1. amorphous Al2O3 between Pt(111) electrodes, mean line of the regular O atoms 3 to 5.5 Å from the metal in the amorphous Al2O3 in a stack: PBEsol ΔSCF on r²SCAN geometries (remark: one small model of the interface; the oxide's binding energies are probably too high) O 1s core-electron binding energy (CEBE) from the Fermi level, with one-line calibration to experiment 530.66 eV
2. hydroxylated α-cristobalite SiO2(101) (single silanols, 4.9 OH/nm²), surface O atom (bonded to Si, and to W of the adsorbate; 0.3 Å below the adsorbate-free surface's top heavy atom) beside the adsorbed product of the step O-WCl4* + AlHMe2 → O-WHCl3* + AlMe2Cl (earlier: WCl5 binds at O-H and loses Cl as HCl), adsorption density 0.61 nm⁻²: PBEsol ΔSCF on r²SCAN+rVV10 geometries (remark: its lab check passed, but had no case like this; the product may have lower forms) O 1s binding energy (referenced to the vacuum level of the adsorbate-free surface, calibrated to one measured line) 537.84 eV, EB(O 1s) − EB(substrate O 1s) -0.11 eV
3. Cu(100) (clean surface), O atom (bonded to H and C) of intact adsorbed acetic acid, adsorption density 0.99 nm⁻²: RPBE ΔSCF on r²SCAN+rVV10 geometries EB(O 1s) (EF = 0, calibrated to one experimental line) 533.58 eV
4. hydroxylated monoclinic HfO2(-111), with 2.3 terminal OH and 2.3 bridging OH per nm², surface O atom (bonded to 3 Hf, and to Si of the adsorbate; 1.4 Å below the adsorbate-free surface's top heavy atom) beside intact adsorbed SiH3(NEt2), coverage 0.76 per nm²: HSE06 ΔSCF on r²SCAN+rVV10 geometries (remark: its lab check passed, but had no case like this) O 1s binding energy (referenced to the vacuum level of the adsorbate-free surface, calibrated to one measured line) 535.70 eV, EB(O 1s) − EB(substrate O 1s) 0.50 eV
5. clean (111) facet of bixbyite-structured Y2O3, surface O atom (bonded to H and 3 Y; 0.2 Å above the adsorbate-free surface's top heavy atom) beside reacted HCOOH (split into CHO2 (on Y) and H (on O)), adsorption density 0.52 nm⁻²: r²SCAN ΔSCF on r²SCAN+rVV10 geometries (remark: its lab check passed, but had no case like this; other products may be lower) O 1s binding energy (referenced to the vacuum level of the adsorbate-free surface, calibrated to one measured line) 536.53 eV, EB(O 1s) − EB(substrate O 1s) 2.73 eV, O 1s CLS in the initial-state approximation, relative to the substrate peak 1.34 eV, O 1s core-level shift from the substrate line (final-state part only) 1.39 eV
6. Co(0001) (clean surface), O atom (in CO; bonded to C; one of 2 alike) of the adsorbed product of the step Co(C5H5)(CO)* → Co(C5H5)* + CO* (earlier: CoCp(CO)2 dissociates at its bond to CO), adsorption density 1.19 nm⁻²: PBEsol ΔSCF on r²SCAN+rVV10 geometries (remark: its lab check passed, but had no case like this; the product may have lower forms) EB(O 1s) (EF = 0, calibrated to one experimental line) 532.04 eV
7. hydroxylated wurtzite ZnO(0001) (5.6 bridging OH/nm²), surface O atom (bonded to Zn, and to Sn of the adsorbate; accepting an H bond from O; 0.5 Å above the adsorbate-free surface's top heavy atom) beside the adsorbed product of the step O-Sn(NMe2)3* + H2O → O-Sn(NMe2)2(OH)* + HNMe2 (earlier: Sn(NMe2)4 binds at O-H and loses NMe2 as HNMe2), adsorption density 0.92 nm⁻²: HSE06 ΔSCF on r²SCAN+rVV10 geometries (remark: its lab check passed, but had no case like this; the slab has an unscreened polarization field; the slab's own field lowers the top's lines by roughly 0.2 eV against the substrate's; the product may have lower forms) O 1s binding energy (referenced to the vacuum level of the adsorbate-free surface, calibrated to one measured line) 532.09 eV, EB(O 1s) − EB(substrate O 1s) -1.02 eV
8. hydroxylated α-Al2O3(0001), with 15.3 bridging OH per nm², surface O atom (bonded to 2 Al, and to Al of the adsorbate; 0.1 Å below the adsorbate-free surface's top heavy atom; one of 2 alike) beside the adsorbed product of the step O-H* + O-AlMe(OiPr)* → (O)2Al(OiPr)* + CH4 (earlier: AlMe2(OiPr) monomer binds at O-H and loses Me as CH4), coverage 0.73 per nm²: r²SCAN ΔSCF on r²SCAN+rVV10 geometries (remark: its lab check passed, but had no case like this; the product may have lower forms) O 1s binding energy (referenced to the vacuum level of the adsorbate-free surface, calibrated to one measured line) 534.00 eV, EB(O 1s) − EB(substrate O 1s) -0.24 eV, O 1s CLS in the initial-state approximation, relative to the substrate peak -0.71 eV, O 1s core-level shift from the substrate line (final-state part only) 0.47 eV